| compound | space group | case | functional | remark | result |
|---|---|---|---|---|---|
| PdGaSn | No. 216 | - | DFT-r2SCAN | - | lowest optical phonon at the zone centre (negative if imaginary) 128.3 cm⁻¹ |
| BaRuP | P4/nmm | on the lattice of SrRuP | GAM | - | density of states within about 0.2 eV of the Fermi level 0.708 states/eV per atom |
| Rb2LiTcO4 | No. 82 | - | r2SCAN+D3(BJ) | - | energy of formation -1.8 eV per atom |
| Ba3SrAsSbBr2 | No. 6 | - | DFT-PBEsol | doubtful | hole mass (harmonic mean over directions) 0.563 m_e |
| MnCu4In | No. 216 | ε_[110] = +1%, uniaxial | DFT-r2SCAN | - | volume 14 Å³ per atom |
| Ga3PAs2 | No. 44 | with the lattice vectors of Al3PAs2 | r2SCAN0 | - | calculated smallest direct gap 2.567 eV |
| YbMn2Sb2 | P-3m1 | - | DFT-PBEsol | not the ground state | energy of formation -0.1 eV per atom |
| CaZnOS | No. 186 | - | DFT-r2SCAN | without LO-TO splitting | top optical phonon 621 cm⁻¹ |
| SnGeO4 | P21/c | - | DFT-HSE06 | - | calculated band gap 2.9 eV |
| BaLaCuO4 | No. 107 | (001) biaxial strain, ε = +1% | DFT-HSE06 | doubtful: it relaxed to a cell whose proportions differ from the given one's by over 8% | calculated band gap 0.0 eV |
| Ti2MoAlN2 | No. 44 | - | DFT-PBEsol | - | lowest optical phonon at the zone centre (negative if imaginary) 145.3 cm⁻¹ |
| SrPdCu2 | No. 166 | with the lattice vectors of SrAgCu2 | DFT-r2SCAN | doubtful | density of states within about 0.2 eV of the Fermi level 0.373 states/eV per atom |